Simulation summary

LDA gives Sb<sub>2</sub>SO<sub>6</sub> (space group C2/c) (remark: doubtful: it relaxed to a cell whose proportions differ from the given one's by over 8%) an electron band mass of 0.64 m₀.

r2SCAN gives Ca<sub>4</sub>As<sub>2</sub>HBr (space group R-3m) a volumetric mass density of 3.182 g/cm³, an average distance from each atom to its closest neighbor of 2.911 Å, an a-axis length of 4.294 Å, a cell parameter along the c axis of 38.34 Å and a ⟨d⟩ from the Ca site to its 6 NNs of 2.958 Å.

optB86b-vdW predicts that HfTi<sub>3</sub>O<sub>8</sub> (space group P2/m) (remark: doubtful: it includes the strain energy of another functional's geometry) has a ΔE<sub>f</sub> of -3.38 eV/atom.

HSE06 gives AlBP2 (space group R3m) (at 6 GPa) a computed minimum direct band gap of 2.513 eV.